Computed values

Co2GaHf (space group P4/mmm, #123) / MACE-MPA-0 (machine-learned potential) (remark: doubtful: the cell and its end members may not have kept one structure) / E_mix (ref. CoGa and CoHf, both Pm-3m) -72.08 meV per atom